First-principles data

r2SCAN on HSE06 geometries gives aluminum at a substitutional site adjacent to aluminum at a substitutional site in Si-I (charge -1, spin 1/2, about D3d symmetry, nucleus: Si with 3 Si at 2.34 to 2.35 Å and 1 Al at 2.40 Å, 2.4 Å from the atom with the most spin, mean of 6 alike) (remark: the isotropic part lacks core polarization) an isotropic ²⁹Si hyperfine coupling a of -12.6 MHz and an axial ²⁹Si hyperfine coupling b (A∥ = a + 2b) of -2.74 MHz.
HSE06 predicts that a titanium dopant on a silicon site adjacent to a vacant silicon site in 4H-SiC (4H polytype, charge -2, spin 1, on the hexagonal site of Si and the quasi-cubic site of Si, about Cs symmetry, nucleus: Si with 4 C at 1.83 to 1.91 Å, 1.83 Å from the atom with the most spin, mean of 2 alike, the highest in isotropic coupling's size of 3 such) (remark: the isotropic part lacks core polarization) has an isotropic ²⁹Si hyperfine coupling a of 13.0 MHz and an axial ²⁹Si hyperfine coupling b (A∥ = a + 2b) of 0.13 MHz.
HSE06 predicts that a zinc dopant on a silicon site in beta-Si3N4 (charge -1, spin 1/2, about Cs symmetry, nucleus: Si with 4 N at 1.65 to 1.77 Å, 3.5 Å from the atom with the most spin, mean of 2 alike) (remark: the isotropic part lacks core polarization) has an isotropic ²⁹Si hyperfine coupling a of 3.73 MHz and an axial ²⁹Si hyperfine coupling b (A∥ = a + 2b) of -0.39 MHz.